DFT results

Cu2Ca2AsSb (P-6m2), +2.4% biaxial strain in the (10-10) plane by MS-PBEl => volume 22.9 Å³/atom